Simulation summary

clean m-HfO₂(001), surface Hf atom (bonded to 6 O, and to Cl of the adsorbate; 1.0 Å below the adsorbate-free surface's top heavy atom) beside reacted MoO2Cl2 (split into ClMoO2 (on Hf and O) and Cl (on Hf)), at a coverage of 0.95/nm² by PBEsol ΔSCF on r2SCAN+rVV10 geometries (remark: its lab check passed, but had no case like this; the surface is metastable, as it has a lower form; other products may be lower; less sure for a transition metal in a compound) → core-level Hf 4f7/2 binding-energy shift (relative to the substrate's own line) -0.09 eV